First-principles data

With RPBE on r²SCAN geometries, we obtain for platinum diffusion via vacancies in HfC (hafnium carbide) (space group Fm-3m) (substitutional on the Hf site, paired with a Hf vacancy, chemical potentials limited by the elemental phases or spontaneous vacancy formation, competing compounds neglected) (remark: the same calculation in r2SCAN missed its lab check; an upper bound; diffusion in real samples may be far faster) an Ea for diffusion, equilibrium cv, Hf-rich of 10.99 eV and an Ea for diffusion, equilibrium cv, C-rich of 9.87 eV.

Calculations on lanthanum diffusion via vacancies in W (space group Pm-3n) (substitutional on the W site, paired with V_W) with optB86b-vdW on r²SCAN geometries (remark: the same calculation in r2SCAN missed its lab check on differences between solutes) yield an activation energy of diffusion with equilibrium vacancies of 5.04 eV and a diffusion activation energy at constant vacancy concentration of 1.43 eV.

With RPBE on r²SCAN geometries, we obtain for calcium diffusion via vacancies in Ni2Si (nickel silicide) (space group Pnma) (at a Ni lattice site with a paired Ni vacancy, cell axes ordered b < a < c, rich limits bounded by the pure elements or by spontaneously forming vacancies, no competing compounds included) (remark: the same calculation in r2SCAN missed its lab check; an upper bound; diffusion in real samples may be far faster) an Ea for diffusion, equilibrium cv, Ni-rich of 2.17 eV and an Ea for diffusion, equilibrium cv, Si-rich of 1.40 eV.

With RPBE on r²SCAN geometries, we obtain for lanthanum diffusion via vacancies in Ru2Al3 intermetallic (space group I4/mmm) (substitutional on the Al site, paired with an Al vacancy, chemical potentials limited by the elemental phases or spontaneous vacancy formation, competing compounds neglected) (remark: the same calculation in r2SCAN missed its lab check; diffusion in real samples may be far faster) an Ea for diffusion, equilibrium cv, Ru-rich of 2.70 eV and an Ea for diffusion, equilibrium cv, Al-rich of 3.82 eV.

Calculations on chromium diffusion via vacancies in PtAl2 intermetallic (space group Fm-3m) (substitutional on the Al site, paired with an Al vacancy, chemical potentials limited by the elemental phases or spontaneous vacancy formation, competing compounds neglected) with PBEsol on r²SCAN geometries (remark: the same calculation in r2SCAN missed its lab check; diffusion in real samples may be far faster) yield an Ea for diffusion, equilibrium cv, Pt-rich of 2.15 eV and an Ea for diffusion, equilibrium cv, Al-rich of 3.45 eV.

With PBEsol on r²SCAN geometries, we obtain for Rh migration by the vacancy mechanism in NiSi (space group Pnma) (on Ni's site, paired with a vacancy of Ni, axes b < a < c, rich limits set by the pure elements or spontaneous vacancies, ignoring other compounds) (remark: the same calculation in r2SCAN missed its lab check; diffusion in real samples may be far faster) an Ea for diffusion, equilibrium cv, Ni-rich of 4.52 eV and an Ea for diffusion, equilibrium cv, Si-rich of 3.34 eV.

With optB86b-vdW on r²SCAN geometries, we obtain for Rh migration by the vacancy mechanism in Ti3SiC2 (space group P63/mmc) (on Si's site, paired with a vacancy of Si) (remark: the same calculation in r2SCAN missed its lab check; a lower path may be missing; diffusion in real samples may be far faster) an activation energy for diffusion including the vacancy formation energy relative to bulk silicon of 3.07 eV.

Calculations on Li migration by the vacancy mechanism in RuSi (space group Pm-3m) (on Ru's site, paired with a vacancy of Ru, rich limits set by the pure elements or spontaneous vacancies, ignoring other compounds) with optB86b-vdW on r²SCAN geometries (remark: the same calculation in r2SCAN missed its lab check; an upper bound; sensitive to the numerical settings; diffusion in real samples may be far faster) yield an Ea for diffusion, equilibrium cv, Ru-rich of 4.81 eV and an Ea for diffusion, equilibrium cv, Si-rich of 4.21 eV.